Simulation summary

* the reaction H2O* + O* → 2 OH* on Ru(0001) precovered with 9.8 CO per nm², 1.02 nm² cell: rev-vdW-DF2 O-H bond length in the transition state (breaking bond) 1.42 angstrom, H-O bond length in the transition state (forming bond) 1.09 angstrom, magnitude of the imaginary vibrational wavenumber at the saddle point, slab kept rigid 196 cm-1, net atomic Bader charges summed over the adsorbate in the transition state -0.82 e, zero-point vibrational energy correction to the forward reaction barrier -0.10 eV
* the reaction HCOOH* + O* → HCOO* + OH* on Mo(321): rev-vdW-DF2 O-H bond length in the transition state (breaking bond) 1.26 angstrom, H-O bond length in the transition state (forming bond) 1.20 angstrom, magnitude of the imaginary vibrational wavenumber at the saddle point, slab kept rigid 970 cm-1, net atomic Bader charges summed over the adsorbate in the transition state -1.79 e, zero-point vibrational energy correction to the forward reaction barrier -0.11 eV
* H transfer from HCOOH* to hfac* to form Hhfac* and HCOO* on the Cu(111) surface, Hhfac: hexafluoroacetylacetone (enol), hfac: hexafluoroacetylacetonate: rev-vdW-DF2 O-H bond length in the transition state (breaking bond) 1.24 angstrom, O-H bond length in the transition state (forming bond) 1.18 angstrom, magnitude of the imaginary vibrational wavenumber at the saddle point, slab kept rigid 352 cm-1, net atomic Bader charges summed over the adsorbate in the transition state -1.50 e, zero-point vibrational energy correction to the forward reaction barrier -0.14 eV
* dissociation of adsorbed OH into H* and O* on Rh(111) at an O precoverage of 11.9 nm⁻², 1.01 nm² cell: rev-vdW-DF2 O-H bond length in the transition state (breaking bond) 1.44 angstrom, magnitude of the imaginary vibrational wavenumber at the saddle point, slab kept rigid 1172 cm-1, net atomic Bader charges summed over the adsorbate in the transition state -0.50 e, zero-point vibrational energy correction to the forward reaction barrier -0.18 eV